Computed values

- wurtzite ZnO, selenium incorporated on the oxygen sublattice, charge 0: r2SCAN meta-GGA mean QTAIM charge q(Zn) of 4 atoms 2.3 Å from the centre of the defect 1.15 e, Zn Bader charge (one atom, 3.2 Å from the defect center) 1.29 e, mean QTAIM charge q(O) of 10 atoms 3.3 Å from the centre of the defect -1.27 e, mean QTAIM charge q(O) of 2 atoms 5.2 Å from the centre of the defect -1.27 e